First-principles data

| Crystal | Symmetry | Method | Bulk modulus [GPa] | experiment |
|---|---|---|---|---|
| SrCa₄Bi₂O₂ | Pmm2 | MACE-MPA-0 (machine-learned potential) | 45 | - |
| Sn3AsO4F3 | R3 | SevenNet-0 (machine-learned potential) | 9 | - |
| CaPdGa₂Ge | I4mm | PET-OMat-S (machine-learned potential) | 70 | - |
| magnesium indium sulfide | P4̄2m | PET-MAD-S 1.6 (machine-learned potential) | 39 | - |
| ScTaIr₂ | Pm | GGA-PBEsol | 218 | - |
| PtSO4 | I-4 | GGA-PBEsol | 65 | - |
| SrLaAu₂P₂ | P3̄m1 | HSE | 82 | - |
| K₂ScSbS₄ | P2/m | SevenNet-0+D3(BJ) (machine-learned potential) | 42 | - |
| Th2NSbO | P3m1 | SevenNet-0 (machine-learned potential) | 106 | - |
| GaPTe₂ | R3̄m | PET-OMat-S (machine-learned potential) | 58 | - |
| Ca₃Ag₂Si | P4/mmm | MACE-MPA-0 (machine-learned potential) | 37 | - |
| beryllium oxide | Pm3̄n | LDA | 185 | BeO (wurtzite, P63mc): bulk modulus = 224 GPa |
| RaSnO₃ | Pm3̄m | LDA | 162 | - |
| ordered InP₀.₂₅As₀.₇₅ | C2/m | GGA-PBEsol | 74 | - |
| NbAsP | C2/m | GGA-PBEsol | 150 | - |
| YPt₂Al₃ | P6/mmm | MACE-MPA-0 (machine-learned potential) | 140 | - |
| ZrTiSi | P4/nmm | PET-OMat-S (machine-learned potential) | 123 | - |
| Nb4Si3GeSe4 | I-42m | rVV10 | 62 | - |
| Hf2NiSi2 | Immm | HSE | 173 | - |
| Sc₂C₃N₆ | C2/m | r²SCAN | 126 | - |
| Zn₃In₃As₂PTe₃ | Cm | GGA-PBEsol | 54 | - |
| BaSrSi4 | C2221 | GGA-PBEsol | 60 | - |
| Au9CdIn2 | P-3m1 | GGA-PBEsol | 145 | - |
| CsKSe | P4/nmm | PET-OMAD-S+D3(BJ) (machine-learned potential) | 18 | - |
| Y₃Cu₂Ag | P4/mmm | GGA-PBEsol | 78 | - |
| HfMo5 | P4/mmm | PET-OMat-S (machine-learned potential) | 215 | - |
| MgSc₂Ir | P4/mmm | GGA-PBEsol | 72 | - |
| AgCd₂GaSe₂S₂ | Fmm2 | MACE-MPA-0 (machine-learned potential) | 47 | - |
| TiCu₃S₄ | P4̄3m | GGA-PBEsol | 38 | - |
| YOs2Si2 | I4/mmm | PET-OMAD-S (machine-learned potential) | 159 | - |
| AuAl₃P₄ | P3m1 | GFN1-xTB (tight binding) | 74 | - |
| ZrAu₄ | I4/m | PET-OMat-S (machine-learned potential) | 142 | - |